Compound & Case & Method & Remark & Binding energy of occupied level 25 counted down from the HOMO, degenerate levels counted once [eV] & Binding energy of occupied level 26 counted down from the HOMO, degenerate levels counted once [eV] & Binding energy of occupied level 27 counted down from the HOMO, degenerate levels counted once [eV] & Binding energy of occupied level 28 counted down from the HOMO, degenerate levels counted once [eV] & Binding energy of occupied level 29 counted down from the HOMO, degenerate levels counted once [eV] & Binding energy of occupied level 30 counted down from the HOMO, degenerate levels counted once [eV] \\
\hline
gaseous CuH(acac) & name: (acetylacetonato)hydridocopper & G0W0@ωB97X-D3(BJ)//ωB97X-D3(BJ) & not checked against measurements & 15.2 & 15.5 & 16.5 & 16.7 & 17.0 & 18.1 \\